Calculated properties

Rh2Pt5 (space group C2/m) | r²SCAN | energy of formation -0.01 eV per atom
CaHOBr (space group P6_3mc) | GGA-PBEsol | energy of formation -2.11 eV per atom
Cs2RbAgF6 (space group Fm-3m) | SevenNet-0 (machine-learned potential) | energy of formation -2.10 eV per atom
Sc3IrRhGe (space group I4/mmm) | PET-MAD-S 1.6 (machine-learned potential) (remark: doubtful: it relaxed to a cell whose proportions differ from the given one's by over 8%) | energy of formation -0.96 eV per atom